Computed values

With DFT (r2SCAN), we obtain for F on O's site in amorphous InGaZnO4 (charge +1, as a fluoride ion, with F bonded to Ga at 2.02 Å, Zn at 2.07 Å, In at 2.24 Å) (remark: a learned potential made the glass) a highest harmonic vibrational frequency of the defect atoms (host fixed) of 392 cm^-1 and a net Bader charge of that fluorine atom of -0.79 e.